Simulation summary

Cu$_{3}$Y$_{3}$SiGe$_{2}$ (P$\bar{6}$2m) | PET-OMat-S (machine-learned potential) (remark: without LO-TO splitting) | maximum zone-center phonon frequency (no LO-TO splitting): 272 cm-1
InAlK$_{2}$O$_{4}$ (P2/m) | DFT (PBEsol) | effective mass of electrons: 0.33 m_0
HfTiZr6Pd4 (I4mm) | r2SCAN meta-GGA | mass per unit volume: 8.537 g/cm3 | average nearest-neighbour interatomic distance: 2.862 angstrom | unit-cell parameter a: 4.658 angstrom | lattice parameter c: 21.50 angstrom | average distance from Hf to its 14 nearest neighbors: 3.108 angstrom | average distance from Ti to its 14 nearest neighbors: 3.106 angstrom
Bi$_{2}$Ru$_{3}$Ti$_{2}$ (R3m), fixed Ti$_{2}$Ru$_{3}$Sb$_{2}$ cell | r2SCAN meta-GGA | lowest zone-centre optic mode frequency (negative when imaginary): 95.51 cm-1
PbSn$_{2}$Si (P$\bar{6}$m2) | DFT-LDA | density of states N(E) averaged over approximately E$_{F}$ ± 0.2 eV: 0.208 states/eV per atom
SnSiO$_{4}$ (I$\bar{4}$), -3.6% uniaxial deformation along [100], cell otherwise fixed | SCAN | calculated smallest valence-to-conduction band gap at the same k-point: 4.124 eV
YAgTe2 (P-421m) | DFT (PBEsol) | ΔE$_{f}$: -0.9 eV per atom
CuInSb (F$\bar{4}$3m), fixed AgCuSb cell | DFT (PBEsol) | intrinsic resistivity at 300 K: 7 μΩ cm
AlB$_{3}$P$_{2}$Sb$_{2}$ (Cmm2) | r2SCAN meta-GGA | unit-cell parameter a: 7.172 angstrom | unit cell dimension b: 7.323 angstrom | lattice parameter c: 5.192 angstrom | mass per unit volume: 4.444 g/cm3 | average nearest-neighbour interatomic distance: 2.151 angstrom | minimum first-shell distance around P: 2.053 angstrom
LuSbO4 (I41/a) | r²SCAN+D3(BJ)-ATM | lowest zone-centre optic mode frequency (negative when imaginary): 63.29 cm-1 | direction-averaged optical dielectric constant: 4.239 | long-wavelength index of refraction (isotropic average): 2.059 | birefringence (n$_{e}$ − n$_{o}$): -0.046
Al$_{2}$In$_{4}$PSb$_{5}$ (P3m1), ε$_{biax}$ = -1.5% in the (0001) plane | PET-OMat-S (machine-learned potential) | lowest zone-centre optic mode frequency (negative when imaginary): 21.14 cm-1
cubic double perovskite NbAlSr$_{2}$O$_{6}$ | DD-r²SCANH | calculated energy band gap: 5.3 eV
Zn$_{2}$Hg$_{2}$BeSe$_{5}$ (I$\bar{4}$m2) | TASK | calculated energy band gap: 1.5 eV
TaZr (P4/nmm) | r2SCAN meta-GGA | product of resistivity and electron mean free path in the ab plane: 6.168 10⁻¹⁶ Ω m² | ρλ product along [001]: 12.43 10⁻¹⁶ Ω m²
Al$_{3}$Ti$_{4}$ (P6/mmm) | HSE12s+SOC | atomic volume: 16 A^3/atom
NbHfZrN$_{3}$ (P3m1), ε$_{biax}$ = -2.25% in the (0001) plane | HSE06 hybrid DFT (remark: doubtful) | energy relative to the unstrained structure: 18.48 meV per atom